At the TASK on r2SCAN geometries level, 1.3×10²¹ cm⁻³ Zn-doped SiC (polytype 4H, P63mc, C-site dopant fraction 2.78%) (r2SCAN cell dimensions of the dopant-free crystal, periodic neutral dopants, h site 4-fold coordinated by Si, local point group 3m, spin-orbit effects excluded) (remark: not checked against measurements; another form is close in energy, and other methods may prefer it) shows a percentage contribution of zinc to the conduction band minimum (CBM) of 5.0 % and a CBM spin splitting (minority − majority) of 0.006 eV.